Crystal	Symmetry	System	Theory	Remark	Result
monoclinic Sn5Cu6	-	Mn in dilute solid solution	r2SCAN	it replaces Cu; with a chemical potential of 0.0 eV for the replaced atom	heat of solution from its element -0.06 eV
orthorhombic MoRb2O2F4	Ama2, #40	point defect O_F, 4b position, fractional coordinates 0.25, 0.02, 0.46	HSE06	further charges may be stable	transition level above valence band (0/-1) 2.30 eV; transition level below conduction band (0/-1) 2.82 eV